Simulation summary

## Ti<sub>3</sub>WAl<sub>2</sub> (#164)
EAM (force field) results
elastic constant C44: 26.89 GPa
Poisson's ratio (Hill average): 0.370
longitudinal speed of sound in a polycrystal: 5.246 km/s
transverse speed of sound in a polycrystal: 2.382 km/s
elastic Debye temperature: 306.7 K

## Ti<sub>2</sub>Mo<sub>2</sub>Rh (#139)
PET-OMat-S (machine-learned potential) results
elastic constant C44: 78.59 GPa
Poisson's ratio (Hill average): 0.309
longitudinal speed of sound in a polycrystal: 6.033 km/s
transverse speed of sound in a polycrystal: 3.174 km/s
elastic Debye temperature: 424.1 K

## TaCoGe (#186)
DFT (PBEsol) results
elastic constant C44: 110.8 GPa
Drude plasma energy (in the basal plane): 1.709 eV
resistivity times mean free path, ρλ (mean over directions): 50.82 10⁻¹⁶ Ω m²
resistivity times mean free path, ρλ (in the basal plane): 58.84 10⁻¹⁶ Ω m²
resistivity times mean free path, ρλ (along c): 39.93 10⁻¹⁶ Ω m²
Poisson's ratio (Hill average): 0.279

## Cd<sub>4</sub>ZnTe<sub>5</sub> (#160)
Stillinger-Weber (force field) results
elastic constant C44: 17.21 GPa
Poisson's ratio (Hill average): 0.307
longitudinal speed of sound in a polycrystal: 3.502 km/s
transverse speed of sound in a polycrystal: 1.847 km/s
elastic Debye temperature: 192.2 K